DFT results

## a-InGaZnO4 at a low density of 4.75 g/cm³, 24 In atoms, undefected host, quenched structure no. 2
r²SCAN results
remark: such values missed their lab check, which had only other elements; a learned potential made the glass
mean absolute ¹¹⁵In quadrupolar coupling constant C_Q over all sites: 213 MHz
⟨abs(C_Q)⟩ of ¹¹⁵In over the 4 sites with 4 In–O bonds each: 192 MHz
⟨abs(C_Q)⟩ of ¹¹⁵In over the 15 sites with 5 In–O bonds each: 203 MHz
⟨abs(C_Q)⟩ of ¹¹⁵In over the 5 sites with 6 In–O bonds each: 261 MHz